| Formula | Space group | Case | Method | Lowest q = 0 optical phonon frequency ν_opt (minus sign if imaginary) [1/cm] |
|---|---|---|---|---|
| ordered Hf0.5Ti0.5O2 | I-4m2, tetragonal | under biaxial strain of +2.4% in the (001) plane, other dimensions fixed | LDA | -188.2 |
| PtGe2Te3 | Immm, orthorhombic | - | PET-OMat-S (machine-learned potential) | -52.23 |
| sodium tetrahydrogallate | P4_2/nmc, tetragonal | - | MACE-MPA-0 (machine-learned potential) | -350.5 |
| silicon dioxide | Imma, orthorhombic | - | non-SCC DFTB (tight binding) | -80.60 |
| PbFe2TiO6 | R3, rhombohedral | - | PET-OMat-S (machine-learned potential) | 80.22 |
| In2AlP2Sb | I-4m2, tetragonal | keeping the In2AlAs2Sb lattice | PET-MAD-S 1.6 (machine-learned potential) | 54.01 |
| ZnIrP2 | R3m, rhombohedral | - | PET-OMat-S (machine-learned potential) | 49.49 |
| TiW | Cmmm, orthorhombic | uniaxial strain ∥ [010]: +3% | GGA-PBEsol | 152.9 |
| GaAlNP | P3m1, trigonal | -1% biaxial strain parallel to (0001) | LDA | 63.02 |
| GaAlAsSb | R3m | - | revPBE | 58.45 |
| magnesium silicon diphosphide | P3m1, trigonal | - | GGA-PBE | 77.12 |
| PtCoNi2B2 | Fmm2, orthorhombic | - | MACE-MPA-0 (machine-learned potential) | 82.17 |
| germanium(II) oxide | P4/nmm, tetragonal | - | rev-vdW-DF2 | 111.0 |
| SrAl2ZrO6 | P4/mmm | - | GGA-PBE | -246.9 |
| chalcopyrite MgSiAs2 | I-42d | - | GGA-PBEsol | 71.00 |
| InGaSb2 | P3m1 | - | LDA | 32.07 |
| zinc tin trioxide | R3c, rhombohedral | - | GGA-PBE | 103.7 |
| Ag2ZnSnTe4 | I-42m, tetragonal | - | MACE-MPA-0 (machine-learned potential) | 33.94 |
| CaAgAs | P-62m, hexagonal | -0.8% biaxial strain parallel to (0001) | PBE+D3(BJ) | 82.36 |
| cubic trilithium bismuthide | - | - | revPBE+D3(BJ) | 224.4 |
| Zr2HfO6 | P-3m1, trigonal | at a pressure of 10 GPa | MACE-MPA-0 (machine-learned potential) | 96.16 |
| InAl2BP4 | R3m, rhombohedral | keeping the InAl2BAs4 lattice | PET-MAD-S 1.6 (machine-learned potential) | 65.64 |
| zincblende indium(III) phosphide | - | [110], [001] shear strain component = +3.6% | revPBE | 272.6 |
| Hf2TiS3Se3 | - | sheet, both in-plane lattice constants changed by +3% | GGA-PBE | 42.69 |